Computed values

## W2Se3Te [Pmn21], sheet, 1 layer
DFT-r2SCAN results
mean electron mass: 0.49 m_e

## BaSrZr2O6 [Pmn2_1]
DFT-PBE results
mean electron mass: 0.64 m_e